DFT results

With PBEsol ΔSCF on r2SCAN+rVV10 geometries, we obtain for an N atom (bonded to 2 C and Zr, and to Si of the surface; one of 3 alike) of intact adsorbed Zr(NMe2)4 on bare β-Si₃N₄ (0001) surface (coverage = 0.67/nm2) (remark: its lab check passed, but had no case like this; the surface is metastable, as it has a lower form; partly dissociated, with a bond stretched by over 18%) a N 1s core-level binding energy (CLBE, from the surface's pre-adsorption vacuum level, aligned to one measured peak) of 404.78 eV and a N 1s core-level shift with respect to the substrate line of 1.97 eV.